Ta72Al18C10 with an amorphous structure, liquid-quenched by DFT (PBEsol) (remark: a learned potential made the glass) -> typical distance from C to the nearest C 3.60 Å, typical distance from C to the nearest Al 3.18 Å, typical distance from C to the nearest Ta 2.12 Å, typical distance from Al to the nearest Al 2.69 Å, typical distance from Al to the nearest Ta 2.67 Å, typical distance from Ta to the nearest Ta 2.72 Å